First-principles data

formula & symmetry & method & RuAl–PtAl mixing energy (Pm$\bar{3}$m endmembers as reference) [meV/atom] & Poisson's ratio from the Hill-averaged bulk and shear moduli & longitudinal wave speed c$_{L}$ in a polycrystal [km/s] & shear sound speed (polycrystalline) [km/s] & elastic Debye temperature θ$_{D}$ [K] \\
\hline
Al$_{8}$Pt$_{3}$Ru$_{5}$ & Pm$\bar{3}$m & PET-OMat-S (machine-learned potential) & -125.7 & 0.254 & 5.964 & 3.427 & 473.1 \\